DFT results

At the DFT-r2SCAN level, CsKHfMoN4 (P213) shows a bulk modulus of 61 GPa.
At the DFT-r2SCAN level, Li4Si2H (C2/m) shows a magnetic moment of 0.00 μB/atom.
At the DFT-r2SCAN level, CdSb-type ZnAs shows a density of 6.00 g/cm³, an energy above competing phases of 23 meV/atom and a cohesive energy of 2.37 eV/atom.
At the r2SCAN+U level, NiK2F5 (Pnma) shows a largest atomic moment of 0.89 μB, a magnetisation of 0.00 T and a lead of parallel spins over the best other order of -9 meV per magnetic atom.